First-principles data

Calculations on KZn2TlSb2 (P-3m1) with r2SCAN+rVV10 yield a K 3p orbital occupancy per atom of 6.0, a normalized first moment of the occupied K 3p projected density of states about the VBM of -14.67 eV, a Zn 3d orbital occupancy per atom of 10, a normalized first moment of the occupied Zn 3d projected density of states about the VBM of -7.39 eV, a Tl 6s orbital occupancy per atom of 2.0 and a normalized first moment of the occupied Tl 6s projected density of states about the VBM of -5.07 eV.